Formula  System  Theory  Remark  Ea for desorption of the gaseous product (Arrhenius, 250 °C) [eV]  log10 of the pre-exponential factor for product desorption in s⁻¹ at 250 °C  Common logarithm of k_des in s⁻¹ for the volatile product at 250 °C
chlorinated monoclinic HfO2(-111), with 2.3 terminal Cl and 6.9 bridging Cl per nm²  reaction Cl* + Hf(NMe2)4 → NMe2* + HfCl(NMe2)3 (Hf(NMe2)4 = tetrakis(dimethylamido)hafnium), 1.31 nm² cell, gas at 10 Pa  transition-state theory on r²SCAN+rVV10  not checked against measurements; includes the strain of a crowded layer  0.51  17.9  12.9